Crystal	Case	Method	Remark	¹¹⁵In C_Q [MHz]	Quadrupole asymmetry parameter η
underdense amorphous InGaZnO4 of density 5.24 g/cm³	In atom (bonded to 6 O at 2.06 to 2.34 Å), no defects, quench #8	r2SCAN	such values missed their lab check, which had only other elements; a learned potential made the glass	-213	0.76